When interstitial C in monoclinic HfO2 (space group P21/c) (net spin 0 μB at charge 0 and 1 μB at charge -1, in a metastable form at charge -1) is calculated with DFT (r2SCAN) (remark: one charge is never the lowest (negative U)), the mass-weighted displacement ΔQ between the charge states (0/-1) is 4.27 amu^½ Å and the largest displacement of an atom between the charge states (0/-1) is 0.43 Å.